Computed values

We ran SevenNet-0 (machine-learned potential) on Sr4NiPtCu2P4 [Imm2] and found that its speed of sound (shear waves, polycrystal) is 2.113 km/s and its elastic Debye temperature θD is 255.8 K.
When MnNi2Pt9 [P-3m1] is calculated with MACE-MPA-0 (machine-learned potential), the speed of sound (shear waves, polycrystal) is 2.091 km/s and the elastic Debye temperature θD is 284.9 K.
When TaMo4W [Amm2] is calculated with PET-OMat-S (machine-learned potential), the speed of sound (shear waves, polycrystal) is 2.910 km/s and the elastic Debye temperature θD is 382.9 K.
We ran GFN1-xTB (tight binding) on B2NP [Pmn21] and found that its speed of sound (shear waves, polycrystal) is 7.737 km/s and its elastic Debye temperature θD is 1228 K.
When Ba2SrCaS4 [Cmmm] is calculated with PBEsol, the speed of sound (shear waves, polycrystal) is 2.777 km/s and the elastic Debye temperature θD is 300.8 K.
When Zr3Ir6Fe2Co [C2/m] is calculated with PET-OMat-S (machine-learned potential), the speed of sound (shear waves, polycrystal) is 2.688 km/s and the elastic Debye temperature θD is 362.1 K.
We ran PBEsol on CaCoSn [P4/nmm] and found that its speed of sound (shear waves, polycrystal) is 2.297 km/s and its elastic Debye temperature θD is 273.9 K.
When YCN2F [Cmcm] is calculated with r²SCAN, the speed of sound (shear waves, polycrystal) is 3.612 km/s and the elastic Debye temperature θD is 525.2 K.
We ran PBEsol on Cd3HgSeS2Te [Cm] and found that its speed of sound (shear waves, polycrystal) is 1.560 km/s and its elastic Debye temperature θD is 172.7 K.
When La2Ru3Fe [R-3m] is calculated with PBEsol, the speed of sound (shear waves, polycrystal) is 1.225 km/s and the elastic Debye temperature θD is 159.1 K.
We ran HSE06 on InGa4AlP6 [P3m1] and found that its speed of sound (shear waves, polycrystal) is 3.595 km/s and its elastic Debye temperature θD is 428.8 K.
We ran PBEsol on K3RbPd2O4 [Cm] and found that its speed of sound (shear waves, polycrystal) is 2.086 km/s and its elastic Debye temperature θD is 275.1 K.
We ran PET-OMat-S (machine-learned potential) on B2Al2NAsP2 [C2] and found that its speed of sound (shear waves, polycrystal) is 4.811 km/s and its elastic Debye temperature θD is 661.0 K.
When Ge7C [Pm] is calculated with HSE06, the speed of sound (shear waves, polycrystal) is 3.397 km/s and the elastic Debye temperature θD is 412.7 K.
We ran PET-OMAD-S (machine-learned potential) on Nb6MoW3 [Amm2] and found that its speed of sound (shear waves, polycrystal) is 2.140 km/s and its elastic Debye temperature θD is 281.1 K.
When AgPt3Cu2Al2 [Fmmm] is calculated with EAM (force field) (remark: doubtful: it relaxed to a cell whose proportions differ from the given one's by over 8%), the speed of sound (shear waves, polycrystal) is 2.142 km/s and the elastic Debye temperature θD is 296.0 K.
When Al3As2N [Cmc21] is calculated with PET-OMAD-S (machine-learned potential), the speed of sound (shear waves, polycrystal) is 3.527 km/s and the elastic Debye temperature θD is 450.5 K.
When Cs2RbKH4 [Cmmm] is calculated with PBEsol, the speed of sound (shear waves, polycrystal) is 1.671 km/s and the elastic Debye temperature θD is 181.4 K.
We ran r²SCAN on TiGe3O8 [C222] and found that its speed of sound (shear waves, polycrystal) is 4.065 km/s and its elastic Debye temperature θD is 614.5 K.
We ran PET-MAD-S 1.6 (machine-learned potential) on K3RbGe2As4 [Cm] and found that its speed of sound (shear waves, polycrystal) is 1.763 km/s and its elastic Debye temperature θD is 184.9 K.
We ran PBEsol on MgZnSb2O7 [C2] and found that its speed of sound (shear waves, polycrystal) is 2.313 km/s and its elastic Debye temperature θD is 321.7 K.
We ran PBEsol on K4Na3AgO4 [I-42m] and found that its speed of sound (shear waves, polycrystal) is 2.209 km/s and its elastic Debye temperature θD is 290.3 K.
We ran PBEsol on LuInP2O8 [I-4m2] and found that its speed of sound (shear waves, polycrystal) is 3.377 km/s and its elastic Debye temperature θD is 501.3 K.
We ran PBEsol on ZnHg3S2Se2 [C2] and found that its speed of sound (shear waves, polycrystal) is 1.576 km/s and its elastic Debye temperature θD is 180.0 K.